First-principles data

When LiHgBi (Cmcm) is calculated with r²SCAN+rVV10, the density of states within about 0.2 eV of the Fermi level is 0.383 states/eV per atom.
We ran GAM on HoSe (I4/mmm) (+2% uniaxial strain along [100]) and found that its density of states within about 0.4 eV of the Fermi level is 3.707 states/eV per atom and its largest spin moment on one atom is 3.095 μB.
When dichromium phosphide (Fm-3m) is calculated with HSE06 hybrid DFT, the calculated band gap is 0.00 eV.
When Fe4Ir2GaSi (P-4m2) is calculated with DFT (PBEsol), the net moment is 1.18 μB/atom.